Simulation summary

[MVS] YAgAl (P31m), neutral Al interstitial, 54-atom cell: DOS near E_F (about ±0.4 eV) = 0.477 states/eV per atom
[HISS] monoclinic O8Sr2Zr3 (C2/m), (110) facet, slab thickness = 16.9 Å: electron affinity χ = 1.2 eV
[LDA] trigonal palladium(II,IV) fluoride (P321), Au on the Pd site (site 1 of 2), 1 in every 9 substituted: DOS near E_F (about ±0.4 eV) = 0.460 states/eV per atom
[r2SCAN] tetragonal Ga2S2Te (I41md), P on the S site, 1 in every 12 substituted: unit-cell edge length a = 7.126 Å, c-axis lattice parameter = 10.31 Å, average distance from the impurity site to the 3 nearest atoms = 2.335 Å, relative variation of the volume per atom = 0.357 %
[HSE06] tetragonal AlCSc2Zr (P4/mmm): theoretical bandgap = 0.0 eV
[PBEsol] tetragonal La4NiPd (P4/mcc): unit-cell edge length a = 7.064 Å, c-axis lattice parameter = 6.374 Å
[r²SCAN+D3(BJ)] trigonal HfS6Sn2 (P-3m1), neutral Hf vacancy defect, 36 atoms/cell (remark: doubtful: the moment doesn't fit the electron count, so bands are partly filled on this k-mesh): total magnetization of the cell = 0.890 Bohr magnetons, largest atomic spin magnetic moment = 0.119 Bohr magnetons
[LDA] Ti2IrCo (R-3m): DOS near E_F (about ±0.4 eV) = 1.017 states/eV per atom, largest atomic spin magnetic moment = 0.921 Bohr magnetons